monoclinic Cu$_{2}$GeS$_{3}$(010)/cubic BaZrO$_{3}$(110) junction; r2SCAN+rVV10; W$_{sep}$: 0.983 J m⁻²; shortest interatomic distance across the interface: 1.79 angstrom; dipole-induced potential shift at the interface: 1.89 eV
BeY on amorphous SiO2; r2SCAN with HSE06 band edges (remark: a learned potential made the glass; doubtful); p-type barrier height: 5.97 eV
GeS/PtSSe vdW heterojunction; r2SCAN+rVV10 with HSE06 band edges (remark: this method failed a lab check: barrier for holes); valence band offset of PtSSe with respect to GeS: -0.442 eV
rhombohedral LiTaO$_{3}$(11-20) deposited on zinc-blende AlSb(110); r2SCAN+rVV10 with HSE06 band edges; valence band offset of LiTaO$_{3}$ with respect to AlSb: -4.54 eV; conduction band offset of LiTaO$_{3}$ with respect to AlSb: -0.852 eV
Ga$_{0.9375}$Al$_{0.0625}$N/AlN interface, coherently strained to (0001)-oriented Al$_{0.4375}$Ga$_{0.5625}$N; HSE06 + SOC (remark: this method failed a lab check: barrier for holes); valence band offset of Ga0.9375Al0.0625N with respect to AlN: 0.611 eV
P21/m MoTe2(001) on P-1 HfZrO4(110) [baddeleyite (110)]; r2SCAN+rVV10; shortest interatomic distance across the interface: 2.92 angstrom; dipole-induced potential shift at the interface: -0.132 eV
Hf3Al on amorphous HfO2; r2SCAN with HSE06 band edges (remark: a learned potential made the glass; doubtful); p-type barrier height: 4.34 eV
B-type pentoxide-structured Ta$_{2}$O$_{5}$(111)–In(101) interface; r2SCAN+rVV10 with HSE06 band edges; n-type barrier height: 0.741 eV
cubic FeS$_{2}$(100)/cubic GaAs(100) junction; r2SCAN+rVV10; W$_{sep}$: 1.23 J m⁻²; shortest interatomic distance across the interface: 2.38 angstrom; dipole-induced potential shift at the interface: 0.287 eV
HfB$_{2}$–InGaAs$_{2}$(110) interface; r2SCAN with HSE06 band edges (remark: this method failed a lab check: a barrier's change between two contacts on one III–V crystal; this method failed a lab check: a barrier's change between two nitrides or other such compounds on Si or Ge); n-type barrier height: -0.0664 eV; p-type barrier height: 0.585 eV
tetragonal AgAlSe$_{2}$(101)/tetragonal Ba$_{2}$ZnN$_{2}$(110) junction; r2SCAN+rVV10; W$_{sep}$: 1.59 J m⁻²; shortest interatomic distance across the interface: 1.83 angstrom; dipole-induced potential shift at the interface: 2.80 eV
cubic InSb(110) deposited on tetragonal MgF$_{2}$(110); r2SCAN+rVV10 with HSE06 band edges; valence band offset of InSb with respect to MgF$_{2}$: 6.42 eV; conduction band offset of InSb with respect to MgF$_{2}$: -3.12 eV
Fm-3m Au(111) on R-3m KLuS2(0001); r2SCAN+rVV10; shortest interatomic distance across the interface: 3.31 angstrom; dipole-induced potential shift at the interface: 3.33 eV
orthorhombic Ca$_{2}$Si(100) deposited on rocksaline MgMoN$_{2}$(0001); r2SCAN+rVV10 with HSE06 band edges; valence band offset of Ca$_{2}$Si with respect to MgMoN$_{2}$: -0.317 eV; conduction band offset of Ca$_{2}$Si with respect to MgMoN$_{2}$: -0.920 eV
film of cubic LaMg(110) on tetragonal CuBSe$_{2}$(101); r2SCAN+rVV10 with HSE06 band edges (remark: this method failed a lab check: a barrier's change between two metals on one substrate); n-type barrier height: 1.15 eV; p-type barrier height: 1.20 eV
IrGe–ZnTe(001) interface; r2SCAN meta-GGA; interface energy: 1.07 J m⁻²
P63/mmc Ti3Al(0001) on R-3 CaPdF6(01-12); r2SCAN+rVV10 (remark: this method failed a lab check: work of separation); W$_{sep}$: 7.02 J m⁻²
ilmenite-structured ZnTiO$_{3}$(0001)–Ag(001) interface; r2SCAN+rVV10 (remark: this method failed a lab check: a work of adhesion's change between two substrates); W$_{sep}$: 1.00 J m⁻²; effective work of adhesion min(W$_{sep}$, 2γ_metal): 1.00 J m⁻²; contact angle θ: 103 °
trigonal SiTe$_{2}$(01-11)/triclinic HfZrO$_{4}$(110) [baddeleyite (110)] junction; r2SCAN+rVV10; shortest interatomic distance across the interface: 1.66 angstrom; dipole-induced potential shift at the interface: 0.962 eV
Cr3Si-type AlMo$_{3}$; r2SCAN meta-GGA; cell volume per atom: 15 Å³/atom
HfNI/MoSeTe vdW heterojunction; r2SCAN+rVV10; binding energy E$_{b}$: 16.2 meV/Å²; interlayer separation: 3.86 angstrom; interface dipole (ID): -0.0806 eV
CaMoO$_{6}$Sr$_{2}$ [P2$_{1}$/c], partner: Ag(001), face: (1 1 -1); r2SCAN meta-GGA; r2SCAN work of adhesion to Ag(001): 0.55 J m⁻²; ratio of work of adhesion to work of cohesion for the interface with Ag(001) (DFT-r2SCAN): 0.27
PbSnO$_{3}$/LaLuO$_{3}$ interface, coherently strained to (001)-oriented SrZr$_{0.25}$Sn$_{0.75}$O$_{3}$; a dielectric-dependent hybrid + SOC (remark: this method failed a lab check: barrier for electrons); conduction band offset of LaLuO$_{3}$ with respect to PbSnO$_{3}$: 3.40 eV
PtSe2 on Mo0.25W0.75S2; HSE06 with r2SCAN's spin-orbit shift; computed band gap E$_{g}$ of Mo$_{0.25}$W$_{0.75}$S$_{2}$: 2.05 eV; computed band gap E$_{g}$ of PtSe$_{2}$: 1.74 eV